When CoNiFe6 intermetallic (space group Cmmm) (+2.25% shear strain between [010] and [100]) is calculated with r2SCAN+rVV10, the total magnetic moment per atom is 2.3 μB per atom.
When TaTi3Co12 intermetallic (space group Immm) is calculated with PBEsol, the total magnetic moment per atom is 0.7 μB per atom.
When IrCoAl2 intermetallic (space group P4/mmm) (+3% biaxial strain in the (001) plane) is calculated with PBEsol, the total magnetic moment per atom is 0.1 μB per atom.
When Fe7Mo6 intermetallic (space group R-3m) is calculated with HSE06, the total magnetic moment per atom is 1.6 μB per atom.